[LAK on r²SCAN geometries] amorphous In-Zn oxide (In:Zn = 1:2), O atom (bonded to 4 Zn; to 1 In and 2 Zn without the defect; 2.80 Å from the defect) at interstitial H (charge -1; as a hydroxyl; nearest metals Zn at 2.2 Å, Zn at 2.4 Å, Zn at 2.5 Å, In at 2.7 Å and In at 2.7 Å) (remark: such values missed their lab check; a learned potential made the glass; metals trap two of the electrons, and in HSE06 such forms are almost never as stable as charge +1; includes a lasting rearrangement of the glass): quadrupole coupling C_Q of ¹⁷O = 2.44 MHz
[r²SCAN] amorphous In-Ga-Zn oxide (In:Ga:Zn = 2:3:1), O atom (bonded to 1 In and 2 Ga; 3.78 Å from the defect) at an O vacancy holding one H (charge +1; as H on metal; the missing O was bonded to 2 In and 2 Ga; nearest metals Ga at 1.9 Å, Ga at 2.4 Å, In at 2.4 Å, In at 2.8 Å and In at 3.4 Å) (remark: such values missed their lab check; a learned potential made the glass): quadrupole coupling C_Q of ¹⁷O = 5.70 MHz, field-gradient asymmetry η = 0.61
[LAK on r²SCAN geometries] amorphous GaZnO_x (Ga/Zn = 5/1), O atom (bonded to 2 Ga and 1 Zn; 3.96 Å from the defect) at an O vacancy (charge 0; the missing O was bonded to 2 Ga and 1 Zn; nearest metals Ga at 1.6 Å, Ga at 1.6 Å, Zn at 2.3 Å, Ga at 2.9 Å and Ga at 3.2 Å) (remark: such values missed their lab check; a learned potential made the glass): quadrupole coupling C_Q of ¹⁷O = 4.44 MHz
[HSE06 on r²SCAN geometries] In-Ga-Zn oxide (amorphous, 4:1:1 metal atomic ratio), O atom (of a hydroxyl; neighbours Zn at 2.07 Å (which has 5 O), In at 2.25 Å (6 O), In at 2.31 Å (6 O); H at 0.969 Å; 0.97 Å from the defect) at interstitial H (charge -1; as a hydroxyl; nearest metals Zn at 2.4 Å, In at 2.5 Å, Zn at 2.7 Å, In at 2.8 Å and In at 3.0 Å) (remark: such values missed their lab check; a learned potential made the glass; it may ionize in a larger cell; metals trap two of the electrons, and in HSE06 such forms are almost never as stable as charge +1): quadrupole coupling C_Q of ¹⁷O = -6.69 MHz, field-gradient asymmetry η = 0.26
[HSE06 on r²SCAN geometries] amorphous InGaO_x (In/Ga = 1/5), O atom (bonded to 2 In and 2 Ga; 3.35 Å from the defect) at an O vacancy holding one H (charge -1; as H on metal; the missing O was bonded to 1 In and 2 Ga; nearest metals Ga at 1.7 Å, In at 1.8 Å, Ga at 2.2 Å, Ga at 3.2 Å and Ga at 3.3 Å) (remark: such values missed their lab check; a learned potential made the glass; metals trap two of the electrons, and in HSE06 such forms are almost never as stable as charge +1): quadrupole coupling C_Q of ¹⁷O = -1.63 MHz
[HSE06 on r²SCAN geometries] In-Ga-Zn oxide (amorphous, 2:1:3 metal atomic ratio), O atom (bonded to 2 In, 1 Ga and 1 Zn at 1.95 to 2.49 Å), defect-free, melt-quenched sample 3 (remark: such values missed their lab check; a learned potential made the glass; the sign means little, as η is near 1): quadrupole coupling C_Q of ¹⁷O = 3.09 MHz
[r²SCAN] amorphous GaZnO_x (Ga/Zn = 1/5), O atom (bonded to 1 Ga and 2 Zn at 1.82 to 1.93 Å), defect-free, melt-quenched sample 5 (remark: such values missed their lab check; a learned potential made the glass): quadrupole coupling C_Q of ¹⁷O = 5.89 MHz, field-gradient asymmetry η = 0.31
[r²SCAN] amorphous In-Ga oxide (In:Ga = 1:2), O atom (bonded to 1 In and 2 Ga at 1.84 to 2.30 Å), defect-free, quenched sample 6 (remark: such values missed their lab check; a learned potential made the glass): quadrupole coupling C_Q of ¹⁷O = 4.60 MHz, field-gradient asymmetry η = 0.58
[HSE06 on r²SCAN geometries] amorphous InZnO_x (In/Zn = 1/3), O atom (bonded to 2 In and 2 Zn at 1.98 to 2.37 Å), defect-free, melt-quenched sample 6 (remark: such values missed their lab check; a learned potential made the glass): quadrupole coupling C_Q of ¹⁷O = -2.57 MHz
[HSE06 on r²SCAN geometries] In-Ga-Zn oxide (amorphous, 5:1:6 metal atomic ratio), O atom (bonded to 1 In and 3 Zn; 3.33 Å from the defect) at an O vacancy with one H 3.3 Å away (charge -1; as H on metal; the missing O was bonded to 2 In and 2 Zn; the metals nearest to the vacant site are In at 1.6 Å, Zn at 1.8 Å, Zn at 2.0 Å, Zn at 2.3 Å and Zn at 3.6 Å) (remark: such values missed their lab check; a learned potential made the glass; it may ionize in a larger cell; metals trap two of the electrons, and in HSE06 such forms are almost never as stable as charge +1): quadrupole coupling C_Q of ¹⁷O = -2.73 MHz
[r²SCAN] amorphous In-Zn oxide (In:Zn = 2:1), O atom (bonded to 2 In and 1 Zn at 1.98 to 2.15 Å), defect-free, quenched sample 4 (remark: such values missed their lab check; a learned potential made the glass): quadrupole coupling C_Q of ¹⁷O = 3.91 MHz, field-gradient asymmetry η = 0.44
[r²SCAN] In-Ga-Zn oxide (amorphous, 1:4:1 metal atomic ratio), O atom (bonded to 1 In, 2 Ga and 1 Zn; 3.81 Å from the defect) at interstitial H (charge +1; as a hydroxyl; nearest metals Ga at 2.5 Å, Ga at 2.6 Å, Ga at 2.6 Å, Ga at 3.1 Å and Ga at 3.2 Å) (remark: such values missed their lab check; a learned potential made the glass): quadrupole coupling C_Q of ¹⁷O = 2.33 MHz, field-gradient asymmetry η = 0.72